Computed values

Q: What does r2SCAN give for CsKNiCl5 (Imm2)?
A: The average distance from Cs to its 10 nearest neighbors is 3.530 Å.